Computed values

Compound	Space group	Method	High-frequency dielectric constant ε∞ (r2SCAN)
RbBBrF3	Pmn21	DFT-r2SCAN	2.05
NaLuSe2	R-3m, no. 166	DFT-r2SCAN	5.49